Task: estimate the r2SCAN meta-GGA result for Pd substituting for Hf in monoclinic HfO2 (net spin moment: 1 μB for charge -1, 0 μB for charge -2, metastable defect configuration for charge -2) (remark: a lower electronic state was found; the host also self-traps holes; from an extrapolated curve; such barriers missed their lab check, and real ones can be far lower).
Answer: ΔEb for hole capture, q = -2 (classical, from potential energy curves along the configuration coordinate) 1.01 eV

Task: estimate the r2SCAN meta-GGA result for the P–vacancy complex (P(Si)–V(O)) in alpha-quartz SiO2 (space group P3221) (net spin moment: 0 μB for charge +1, 1 μB for charge 0, metastable defect configuration for charge 0) (remark: one vibration describes it poorly; from an extrapolated curve; such barriers missed their lab check, and real ones can be far lower).
Answer: classical activation energy for electron capture at charge +1, from the CC diagram 0.01 eV, Marcus barrier height for electron trapping at the defect with charge +1 0.00 eV and Marcus activation energy for hole capture by the defect in charge state 0 0.66 eV

Q: What does r2SCAN meta-GGA give for Ti in an interstitial position in Si (total spin moment of 2 μB in the +2 charge state and 3 μB in the +1 charge state) (remark: one charge would lose its carrier to a band; this level is far from its measurements; such barriers missed their lab check, and real ones can be far lower)?
A: The ΔEb for hole capture, q = +1 (classical, from potential energy curves along the configuration coordinate) is 0.12 eV and the Marcus activation energy for hole capture by the defect in charge state +1 is 0.13 eV.

Task: estimate the HISS result for As substituting for Ga in GaN (total spin moment of 0 μB in the +2 charge state and 1 μB in the +1 charge state) (remark: one charge is never the lowest (negative U); such barriers missed their lab check, and real ones can be far lower).
Answer: ΔEb for hole capture, q = +1 (classical, from potential energy curves along the configuration coordinate) 0.39 eV

Task: estimate the r2SCAN meta-GGA result for a native N interstitial in β-Si3N4 (total spin moment of 1 μB in the +2 charge state and 0 μB in the +1 charge state) (remark: one charge would lose its carrier to a band; such barriers missed their lab check, and real ones can be far lower).
Answer: ΔEb for hole capture, q = +1 (classical, from potential energy curves along the configuration coordinate) 0.52 eV